Calculated properties

Ru2Al3 (space group I4/mmm), randomly placed Ru atoms on Al sites, 12.0 per 100 lattice sites, or 20% of the Al sites, begun with parallel moments by DFT (PBEsol) (remark: a cell changed shape, which a film might not allow) => shortest Al–Al distance 2.59 angstrom, d_min(Al–Ru) 2.44 angstrom, shortest Ru–Ru distance 2.40 angstrom